Calculations on ReHg2F6 (Cmmm) with r2SCAN+rVV10 yield a total magnetic moment per atom of 0.00 Bohr magnetons per atom.

With r2SCAN+rVV10, we obtain for trigonal Se (P3121) a hole eff. mass (ab plane) of 0.61 m₀ and a m*h,∥c of 0.24 m₀. When it is measured, the hole mass is 1.4 m_e (trigonal, density-of-states).

With r2SCAN+rVV10, we obtain for C10H8ClNO (P-1) an electron effective mass along a direction 11° from [101] of 4.2 m₀, an electron effective mass along a direction 25° from [1−1−1] of 9.1 m₀ and an electron effective mass along a direction 15° from [11−1] of 18 m₀.

Calculations on Sr2CuAu6Al (C2/m) with r²SCAN yield an interband ε2 at 0.5 eV of 73, an interband ε2 at 0.75 eV of 44, an interband ε2 at 1 eV of 34, an interband ε2 at 1.25 eV of 24, an interband ε2 at 1.5 eV of 20 and an interband ε2 at 2 eV of 14.